Calculated properties

Compound	Space group	Case	Theory	Remark	Result
bulk ZnCl2	Pna21	etch reaction ZnCl2(s) + PEt3(g) → ZnCl2(PEt3)(g)	rev-vdW-DF2//r²SCAN+rVV10	only r2SCAN+rVV10 has a lab check's verdict	ΔE_rxn per atom removed (overall reaction) 0.21 eV
ring-opening reaction of cyclo[CCCHCHCHCH]* to adsorbed CCHCHCHCHC over Ir(100)	-	-	rev-vdW-DF2	not checked against measurements	reaction energy at infinite separation of the adsorbed species 0.30 eV